DFT results

CaC2O4 (Pmna) by r²SCAN => highest mode slope 8.7 cm-1/GPa, highest mode Gruneisen parameter 0.26, least Gruneisen parameter of modes from 50 cm-1 -8.6, bulk modulus 51 GPa
D022 NbAl3 (I4/mmm) by HSE06 with spin–orbit coupling => undoped conductivity over relaxation time (300 K) 51 ×10¹⁸ per Ω m s, undoped conductivity over relaxation time (600 K) 54 ×10¹⁸ per Ω m s, undoped conductivity over relaxation time (900 K) 57 ×10¹⁸ per Ω m s